Calculated properties

Formula  Symmetry  Case  Functional  Result
monoclinic PtNi₃Ge₂Si₂  Pm  (001) plane strained biaxially by +1.5%  DFT (PBEsol)  D(E) averaged from about 0.2 eV below to about 0.2 eV above E_F 0.288 states/eV per atom; E(ε) − E(0) 4.373 meV atom⁻¹; mean in-plane normal stress in the tension-positive convention 3.621 GPa
monoclinic GaAl₂  C2/c  at p = 4 GPa  DFT (PBEsol)  largest Al–ligand distance in the first coordination shell 2.854 Å; relative volume variation -4.744 %